First-principles data

| crystal | symmetry | method | theoretical Eg^dir [eV] | bandgap calculated with spin–orbit coupling (SOC) [eV] |
|---|---|---|---|---|
| CdAlSbS | Pca2_1 | DFT-HSE06 | 1.93 | 1.81 |